DFT results

With r²SCAN+rVV10 shifted to the HSE06 gap, we obtain for C10H2Ag4O8 [P2_1/c] an index of refraction for b-polarized light (589 nm) of 1.92, a RI at 589 nm (42° from the c axis) of 2.03 and a principal refractive index at 589 nm (40° from a) of 2.20.
With r²SCAN+rVV10 shifted to the HSE06 gap, we obtain for Ca3SnI8 [R-3m] a RI at 589 nm (polarization ⊥ c) of 2.27 and a RI at 589 nm (along c) of 2.22.
With r²SCAN+rVV10 shifted to the HSE06 gap, we obtain for C15H23NO5 [P1] a RI at 589 nm (vibration direction 52° from b) of 1.56, a RI at 589 nm (32° from the c axis) of 1.67 and a principal refractive index at 589 nm (34° from a) of 2.18.
With r²SCAN+U shifted to the HSE06 gap, we obtain for BaMoOF4 [Pbcm] a refractive index n along [100] at λ = 589 nm of 1.69, an index of refraction for b-polarized light (589 nm) of 2.34 and a RI at 589 nm (along c) of 1.93.